According to r²SCAN with HSE06 band edges, Ge(110) covered by NiSi has an n-type Schottky barrier of 0.58 eV and a p-type Schottky barrier of 0.07 eV.

At the r²SCAN with HSE06 band edges level, NbN on Ga2AsSb(001) (remark: this method failed a lab check: a barrier's change between two contacts on one III–V crystal; this method failed a lab check: a barrier's change between two nitrides or other such compounds on Si or Ge) shows an n-type Schottky barrier of 0.51 eV and a p-type Schottky barrier of -0.10 eV.